DFT results

When ZnO [P63mc] (wurtzite structure, in shear on (0001) along [2-1-10], other stresses relaxed) is calculated with r2SCAN, the strain along the plane normal under 21% shear is 0.4 %, the strain along the plane normal under 24.5% shear is 0.4 %, the strain along the plane normal under 26.7% shear is 0.3 %, the strain along the plane normal under 28% shear is 0.3 %, the strain along the plane normal under 29.8% shear is 0.2 % and the strain along the plane normal under 31.5% shear is 0.1 %. When an ordered alloy with magnesium at a site fraction x = 1/8 on the gallium sublattice of GaAs [F-43m] (electrically neutral F-43m cell of Ga7MgAs8, shear loading along [11-2] on (111), fully relaxed apart from the imposed shear) is calculated with r2SCAN, the strain along the plane normal under 21% shear is -0.3 %, the strain along the plane normal under 24.5% shear is -0.4 %, the strain along the plane normal under 28% shear is -0.6 %, the strain along the plane normal under 31.5% shear is -0.6 %, the strain along the plane normal under 33.2% shear is -0.6 % and the strain along the plane normal under 35% shear is -0.6 %. When hexagonal TaN [P-6m2] (structure type WC, shear plane (11-22), shear direction [-1-123], other σ_ij = 0) is calculated with r2SCAN, the strain along the plane normal under 1.4% shear is -0.1 %, the strain along the plane normal under 3.5% shear is -0.1 %, the strain along the plane normal under 7% shear is -0.1 %, the strain along the plane normal under 10.5% shear is 0.1 %, the strain along the plane normal under 14% shear is 0.6 % and the strain along the plane normal under 17.5% shear is 1.3 %. When CdTe [F-43m] (in shear on (111) along [11-2], other stresses relaxed) is calculated with r2SCAN, the strain along the plane normal under 42% shear is -3.5 %, the strain along the plane normal under 45.5% shear is -3.9 %, the strain along the plane normal under 49% shear is -4.3 %, the strain along the plane normal under 51.3% shear is -4.6 %, the strain along the plane normal under 52.5% shear is -4.7 % and the strain along the plane normal under 54.2% shear is -4.9 %.